DFT results

formula & case & method & remark & shortest phosphorus–hydrogen distance, from the molecule to the surface [Å] \\
\hline
hydrogen-passivated Si0.5Ge0.5(100)-(2×1) surface with a single H on every dimer atom & (tert-butyl)phosphine adsorbed, A = 1.22 nm² per cell & r2SCAN+rVV10 & one random arrangement of the alloy & 2.96 \\